Within r²SCAN+rVV10, the reaction P=O + H2O → P(OH)-OH of one molecule with one P=O bond in BPSG (Si₂₈B₆P₄O₇₅ model, Si:B:P = 14:3:2) (at one 1.45 Å bond picked as typical, with the attacked P bonded to O at 1.45, O at 1.57, O at 1.57 and O at 1.58 Å, and the double bond's O to P at 1.45 Å, the 2nd of 2 such, before the molecule comes) (remark: the glass is a bond-switching model) is found to have a Bader charge of the attacked P of 3.75 e and a Bader charge of the double bond's O of -1.46 e.
The reaction P-O + H2O → P-OH + H-O of one molecule with one P-O bond in phosphosilicate glass with one P to eight Si (modelled as Si32P4O74) (at one 1.58 Å bond picked for a low transition state and for a low product, with the attacked P bonded to 4 O, and the leaving O to 1 P and 1 Si at an angle of 147° to the bond, before the molecule comes) was studied in r²SCAN+rVV10 (remark: the glass is a bond-switching model), where its Bader charge of the attacked P equals 3.76 e and its Bader charge of the leaving O equals -1.60 e.